Computed values

According to rev-vdW-DF2, Ni(CH3CH(CH2)CH3)(tmeda)Cl adsorbed on Al-terminated NiAl(100) (tmeda: tetramethylethylenediamine) (remark: some starts fell apart, so it may be short-lived) has a net Bader charge on the adsorbate of -1.34 e, a work function change on adsorption (one adsorbate per 1.49 nm²) of -1.16 eV and a highest harmonic wavenumber of the adsorbate of 3142 cm-1.
According to HSE06-D3(BJ)//r2SCAN+rVV10, the reaction Si-H* + Al(NMe2)3 → Si-Al(NMe2)2* + HNMe2 (ligand exchange on a hydrogen-ended surface) on H/Si(100)-(2×1) with one H at each end of every dimer (periodic cell with a 1.18 nm² cross section) (remark: not checked against measurements) has an activation barrier (from the adsorbed state) of 0.70 eV, a transition-state energy (relative to the separated reactants) of -0.05 eV, a reverse barrier (from the adsorbed products) of 1.56 eV and an overall barrier (largest rise from any state to a later one, desorption included) of 1.39 eV.
At the HSE06 hybrid DFT level, O-site N paired with O-site C in ZrHfO$_{4}$ (Pc) (polar orthorhombic phase, Hf and Zr in alternate (001) planes, charge 0, spin 1/2, on the O site with 2 Hf and 2 Zr at a mean 2.19 Å and the O site with 2 Hf and 2 Zr at a mean 2.19 Å, about C1 symmetry, nucleus: Hf with 6 O at 2.03 to 2.39 Å and 1 C at 2.60 Å, 2.6 Å from the atom with the most spin) (remark: the isotropic part lacks core polarization) shows an isotropic ¹⁷⁷Hf hyperfine coupling a of 33.7 MHz and an axial ¹⁷⁷Hf hyperfine coupling b (A∥ = a + 2b) of 6.19 MHz.
At the r2SCAN+rVV10 level, Zn-Ge co-doped wurtzite GaN with 16.7% Zn and 16.7% Ge on the cation sites (zero pressure, single Ga$_{32}$Zn$_{8}$Ge$_{8}$N$_{48}$ SQS realization, uniform (no nucleation or domain walls) switching through the layered hexagonal structure) shows a mean travel of the anions relative to the cations of 1.283 Å and an effective charge of an anion over its travel of -2.97 e.
At the r2SCAN ΔSCF on HSE06 geometries level, a Si atom (bonded to 2 O at 1.57 to 1.60 Å, 1 H at 1.64 Å and 1 N at 1.66 Å; 3.0 Å from the defect's centre; 1.4 Å into the amorphous SiO2 from the interface at the Si face (0001) of 4H-SiC) at an O vacancy (charge +1; spin moment 1 μB; 2.0 Å into the amorphous SiO2 from the interface at the Si face (0001) of 4H-SiC) in a stack of SiO$_{2}$ (nitrided) on SiC (4H polytype, polar planes) (remark: atoms' shifts narrowly missed their lab check; one small model of the interface; the mean of any spin-split line; atoms move off their sites; the carrier is trapped on other atoms nearby; the frozen core made Si's shifts 12% too large in test molecules) shows a core-level Si 2p binding-energy shift (relative to the same atom without the defect) of 0.55 eV.
According to rev-vdW-DF2, the reaction Rh(EtCp)(cod)* → Rh(cyclo[C(CHCH3)CHCHCHCH])(cod)* + H* on Rh(111) precovered with 5.7 CO per nm² (1.57 nm² cell, cod: 1,5-cyclooctadiene) (remark: this method missed its lab check on clean surfaces' barriers) has an activation barrier from the adsorbed reactant of 0.33 eV and an energy of the transition state less that on the clean surface, both relative to the gas of -1.03 eV.
At the HSE06 hybrid DFT level, O-site N paired with Ga-site Li in β-Ga$_{2}$O$_{3}$ (charge 0, spin 1/2, on the O site with 3 Ga at a mean 1.91 Å and the Ga site with 6 O at a mean 2.00 Å, about C1 symmetry, nucleus: O with 3 Ga at 1.83 to 1.94 Å, 2.83 Å from the atom with the most spin) shows a net p spin on the atom (in its PAW sphere) of 0.014 electrons.
According to HSE06 on r2SCAN geometries, a Ga atom (with a share of the trapped electrons; neighbours O at 1.87, 1.87 and 1.91 Å; nearest metal Ga at 2.41 Å; 1.45 Å from the defect) at an O vacancy (charge 0; the missing O was bonded to 2 Ga and 1 Zn; nearest metals Ga at 1.4 Å, Ga at 1.6 Å, Zn at 2.3 Å, Ga at 2.8 Å and Ga at 3.2 Å) in a-GaZnO (Ga:Zn = 5:1) (remark: such values missed their lab check; a learned potential made the glass; the sign means little, as η is near 1) has a quadrupole coupling C_Q of ⁷¹Ga of 15.9 MHz and a field-gradient asymmetry η of 0.94.
At the HSE06 on r2SCAN geometries level, a Ga atom (bonded to 5 O; 3.81 Å from the defect) at interstitial H (charge -1; as a hydroxyl; nearest metals Ga at 2.4 Å, Ga at 2.6 Å, In at 2.7 Å, Ga at 2.9 Å and In at 2.9 Å) in a-InGaO (In:Ga = 1:2) (remark: such values missed their lab check; a learned potential made the glass; metals trap two of the electrons, and in HSE06 such forms are almost never as stable as charge +1; includes a lasting rearrangement of the glass) shows a quadrupole coupling C_Q of ⁷¹Ga of 12.0 MHz.
At the r2SCAN meta-GGA level, an O vacancy in amorphous In-Hf oxide (In:Hf = 5:1) (Fermi level at the conduction band minimum, against ½O2) (remark: a learned potential made the glass; not checked against measurements) shows a standard deviation over sites of the formation energy (charge +2) of 0.56 eV.
According to HSE06 hybrid DFT, La-site Cr in A-La$_{2}$O$_{3}$ (total magnetic moment 3 μB for q = 0 and 4 μB for q = -1) (remark: one vibration describes it poorly; such values missed their lab check) has a Huang Rhys factor (charge 0, from the geometry of charge -1) of 45, an effective phonon energy (charge 0, along the 0/-1 configuration coordinate) of 35 meV, a Huang Rhys factor (charge -1, from the geometry of charge 0) of 74 and an effective phonon energy (charge -1, along the 0/-1 configuration coordinate) of 24 meV.
According to HSE06 at r2SCAN's lattice, a N-on-O antisite defect paired with Si-site B in sinoite (Si$_{2}$N$_{2}$O) (charge +2, C1 symmetry, local vibrational mode: the 2nd highest of 2) (remark: its lab check passed, but had no case like this; the ground state's spin is unsure) has a harmonic wavenumber of 1463 cm-1.
According to RPBE on rescaled r2SCAN geometries, an additional O atom in a-W$_{2}$C (single-cell value, strongest binding site, W neighbor distances 2.08/2.14/2.14/2.15 Å, w/o ZPE) (remark: not checked against measurements; a learned potential made the glass) has a solution energy at the most stable site (per atom, from triplet O2 gas) of -1.89 eV.
At the r2SCAN meta-GGA level, a Ga atom (bonded to 4 O at 1.79 to 1.91 Å) (the lower in coupling of 2 such) in a-InGaO (In:Ga = 1:5) (quenched sample no. 3, free of defects) (remark: such values missed their lab check; a learned potential made the glass) shows a quadrupole coupling C_Q of ⁷¹Ga of -14.3 MHz and a field-gradient asymmetry η of 0.75.
According to RPBE//r2SCAN+rVV10, the etch reaction MgO(s) + 2 HCl(g) + N2H4(g) → MgCl2(N2H4)(g) + H2O(g) of MgO bulk (Fm-3m) (remark: only r2SCAN+rVV10 has a lab check's verdict) has an overall reaction energy per atom removed of -0.48 eV.
According to DD-r2SCAN, Zr-site Ag in monoclinic ZrO$_{2}$ (total magnetic moment 0 μB for q = +1 and 1 μB for q = 0) (remark: the same atoms are lower as another defect; the spin is unsure; one charge is never the lowest (negative U)) has a mass-weighted displacement ΔQ between the charge states (+1/0) of 4.09 amu^½ Å and a largest displacement of an atom between the charge states (+1/0) of 0.70 Å.
At the r2SCAN+rVV10//rev-vdW-DF2 level, the reaction H2O* + O* → 2 OH* on Al/Cu-terminated θ-CuAl2(101) (remark: not checked against measurements) shows a reaction energy (each species adsorbed separately) of -0.35 eV.
According to PBEsol on HSE06 geometries, In-site Zn paired with In-site Ti in bixbyite In$_{2}$O$_{3}$ (Ia$\bar{3}$) (charge +1, spin 1/2, on the In site with 6 O at a mean 2.19 Å and the In site with 6 O at a mean 2.19 Å, about C1 symmetry, nucleus: In with 6 O at 2.12 to 2.26 Å, 2.26 Å from the atom with the most spin) (remark: a lower, rearranged state exists; the isotropic part lacks core polarization) has an isotropic ¹¹⁵In hyperfine coupling a of -56.8 MHz and an axial ¹¹⁵In hyperfine coupling b (A∥ = a + 2b) of -1.79 MHz.
At the DD-r2SCAN level, Ge on Zn's site in zinc-blende ZnSe (F-43m) (in its lowest form at each charge) (remark: not checked against measurements) shows a transition level above valence band (+1/0) of 1.46 eV, a pressure coefficient of the transition level's height above the valence band (+1/0) of 24 meV/GPa and a pressure coefficient of the transition level's depth below the conduction band (+1/0) of 45 meV/GPa.
According to DLPNO-CCSD(T)/CBS//B3LYP-D4 plus ωB97M-V/SMD solvation, the Si-N cleavage reaction in the SiN_x wet etch by aqueous HF (model cluster SiF$_{3}$-NHSiH$_{3}$) (4 additional explicit water molecules, 1 M etchant, associative mechanism) (remark: this method missed its lab check) has a Gibbs energy of the third intermediate relative to the separated reactants (adduct, 25 °C) of -48.6 kJ/mol, a Gibbs energy of the fourth transition state relative to the separated reactants (Si-N breaks and H transfer, 25 °C) of -1.7 kJ/mol and a Gibbs energy of the product complex relative to the separated reactants (25 °C) of -56.8 kJ/mol.
At the LAK on r2SCAN geometries level, a Zn atom (neighbours O at 1.92, 1.99 and 2.00 Å; H at 1.58 Å; nearest metal In at 3.02 Å; 1.58 Å from the defect) at an O vacancy with one H 3.7 Å away (charge -1; as H on metal; the missing O was bonded to 1 In, 1 Ga and 2 Zn; the metals nearest to the vacant site are Zn at 1.6 Å, In at 2.0 Å, In at 2.2 Å, Zn at 2.3 Å and Ga at 3.0 Å) in a-In–Ga–Zn–O with cation ratio In:Ga:Zn = 4:2:3 (remark: such values missed their lab check; a learned potential made the glass; it may ionize in a larger cell; metals trap two of the electrons, and in HSE06 such forms are almost never as stable as charge +1) shows a quadrupole coupling C_Q of ⁶⁷Zn of -20.3 MHz and a field-gradient asymmetry η of 0.56.
According to dielectric-dependent range-separated hybrid r2SCAN, Ir at the Pd site of monolayer PdSe$_{2}$ in the pentagonal phase (free-standing) (remark: a charge is only barely stable; such values missed their lab check) has a transition level above valence band (+1/0) of 0.12 eV, a transition level below conduction band (+1/0) of 2.68 eV and a transition level relative to the vacuum level (+1/0) of -6.17 eV.
At the r2SCAN meta-GGA level, cubic SrTiO3 (Pm-3m) with Ce on 6.25% of the Sr sites (1.0×10²¹ cm⁻³) (periodic array of neutral dopants, at the undoped r2SCAN lattice) (remark: not checked against measurements; forms that distort the whole host were lower) shows a change from spin-orbit coupling in the Fermi level's depth in the band (undoped host with as many electrons in rigid bands) of 0.010 eV.
At the r2SCAN meta-GGA level, the nearest metal to an H on metal at an O vacancy holding two H (charge +2) in a-In–Ga–Zn–O with cation ratio In:Ga:Zn = 5:1:3 (remark: such values missed their lab check, which had only other elements; a learned potential made the glass; some sites include a lasting rearrangement of the glass) shows a size of the quadrupole coupling C_Q of ¹¹⁵In (mean over 5 sites where that is In) of 235 MHz, a size of the quadrupole coupling C_Q of ¹¹⁵In (lowest of 5 sites where that is In) of 162 MHz, a size of the quadrupole coupling C_Q of ¹¹⁵In (highest of 5 sites where that is In) of 288 MHz and a scatter (1σ) of the size of the quadrupole coupling C_Q of ¹¹⁵In (over 5 sites where that is In) of 56 MHz.